First-principles data

HfO2:Na (Pca2₁, 6.25% cation-site substitution, 4.69% of O sites vacant for charge balance), unstressed, disorder represented by a single Hf30Na2O61 quasirandom cell by DFT-LDA (remark: not checked against measurements) => a lattice parameter 5.145 Å, lattice parameter b 4.996 Å, unit-cell dimension along the c axis 5.040 Å